- gaseous CuCp(CNMe), name: (cyclopentadienyl)(methyl isocyanide)copper: ωB97M-V//ωB97X-D3(BJ) C 2p character of the vertically ionized orbital 79 %, Cu 3d character of the vertically ionized orbital 17 %, √⟨r²⟩ of the orbital emptied upon vertical ionization 1.9 Å
- gaseous ZnHEt, name: ethylhydridozinc: ωB97M-V//ωB97X-D3(BJ) C 2p character of the vertically ionized orbital 58 %, H 1s character of the vertically ionized orbital 33 %, contribution from outside the free atoms' occupied shells to the orbital emptied by vertical ionisation 4 %, √⟨r²⟩ of the orbital emptied upon vertical ionization 1.9 Å
- gaseous C6F6, name: hexafluorobenzene: ωB97M-V//ωB97X-D3(BJ) C 2p character of the vertically ionized orbital 72 %, F 2p character of the vertically ionized orbital 24 %, contribution from outside the free atoms' occupied shells to the orbital emptied by vertical ionisation 5 %, √⟨r²⟩ of the orbital emptied upon vertical ionization 1.9 Å
- gaseous SnMe3Ph, name: trimethyl(phenyl)tin: ωB97M-V//ωB97X-D3(BJ) C 2p character of the vertically ionized orbital 97 %, √⟨r²⟩ of the orbital emptied upon vertical ionization 2.2 Å
- gaseous CBrI2, name: bromodiiodomethyl radical: ωB97M-V//ωB97X-D3(BJ) C 2p character of the vertically ionized orbital 49 %, I 5p character of the vertically ionized orbital 32 %, Br 4p character of the vertically ionized orbital 14 %, √⟨r²⟩ of the orbital emptied upon vertical ionization 2.0 Å
- gaseous c-C5HF7, name: 1,3,3,4,4,5,5-heptafluorocyclopentene: ωB97M-V//ωB97X-D3(BJ) C 2p character of the vertically ionized orbital 72 %, F 2p character of the vertically ionized orbital 22 %, contribution from outside the free atoms' occupied shells to the orbital emptied by vertical ionisation 6 %, √⟨r²⟩ of the orbital emptied upon vertical ionization 1.5 Å
- gaseous CCl2Br, name: bromodichloromethyl radical: ωB97M-V//ωB97X-D3(BJ) C 2p character of the vertically ionized orbital 46 %, Cl 3p character of the vertically ionized orbital 29 %, Br 4p character of the vertically ionized orbital 16 %, contribution from outside the free atoms' occupied shells to the orbital emptied by vertical ionisation 5 %, √⟨r²⟩ of the orbital emptied upon vertical ionization 1.7 Å
- gaseous BMe2(OH), name: hydroxydimethylborane: ωB97M-V//ωB97X-D3(BJ) C 2p character of the vertically ionized orbital 56 %, O 2p character of the vertically ionized orbital 15 %, B 2p character of the vertically ionized orbital 12 %, H 1s character of the vertically ionized orbital 9 %, √⟨r²⟩ of the orbital emptied upon vertical ionization 1.7 Å
- gaseous SnPhCl3, name: trichloro(phenyl)tin: ωB97M-V//ωB97X-D3(BJ) C 2p character of the vertically ionized orbital 98 %, √⟨r²⟩ of the orbital emptied upon vertical ionization 1.8 Å
- gaseous Rh(C5Me5)(CO)2, name: dicarbonyl(pentamethylcyclopentadienyl)rhodium: ωB97M-V//ωB97X-D3(BJ) C 2p character of the vertically ionized orbital 63 %, Rh 4d character of the vertically ionized orbital 20 %, O 2p character of the vertically ionized orbital 8 %, H 1s character of the vertically ionized orbital 6 %, √⟨r²⟩ of the orbital emptied upon vertical ionization 2.3 Å
- gaseous TiCpCl3, name: trichloro(cyclopentadienyl)titanium: ωB97M-V//ωB97X-D3(BJ) C 2p character of the vertically ionized orbital 60 %, Cl 3p character of the vertically ionized orbital 30 %, Ti 3d character of the vertically ionized orbital 8 %, √⟨r²⟩ of the orbital emptied upon vertical ionization 2.2 Å
- gaseous TaF5(C2H4), name: (ethylene)pentafluorotantalum: ωB97M-V//ωB97X-D3(BJ) C 2p character of the vertically ionized orbital 80 %, F 2p character of the vertically ionized orbital 14 %, contribution from outside the free atoms' occupied shells to the orbital emptied by vertical ionisation 4 %, √⟨r²⟩ of the orbital emptied upon vertical ionization 1.6 Å
- gaseous AlMe2(OH), name: hydroxodimethylaluminium: ωB97M-V//ωB97X-D3(BJ) C 2p character of the vertically ionized orbital 75 %, Al 3p character of the vertically ionized orbital 6 %, O 2p character of the vertically ionized orbital 6 %, H 1s character of the vertically ionized orbital 5 %, C 2s character of the vertically ionized orbital 5 %, √⟨r²⟩ of the orbital emptied upon vertical ionization 1.9 Å
- gaseous HfCl4(C2H4), name: tetrachloro(ethylene)hafnium: ωB97M-V//ωB97X-D3(BJ) C 2p character of the vertically ionized orbital 53 %, Cl 3p character of the vertically ionized orbital 44 %, √⟨r²⟩ of the orbital emptied upon vertical ionization 2.4 Å
- gaseous Zr(iPr)(OMe)3, name: isopropyltrimethoxozirconium: ωB97M-V//ωB97X-D3(BJ) C 2p character of the vertically ionized orbital 58 %, Zr 4d character of the vertically ionized orbital 15 %, H 1s character of the vertically ionized orbital 15 %, √⟨r²⟩ of the orbital emptied upon vertical ionization 1.7 Å
- gaseous ZnMe(SiMe3), name: methyl(trimethylsilyl)zinc: ωB97M-V//ωB97X-D3(BJ) C 2p character of the vertically ionized orbital 37 %, Si 3p character of the vertically ionized orbital 36 %, H 1s character of the vertically ionized orbital 7 %, Si 3s character of the vertically ionized orbital 4 %, Zn 4s character of the vertically ionized orbital 4 %, C 2s character of the vertically ionized orbital 4 %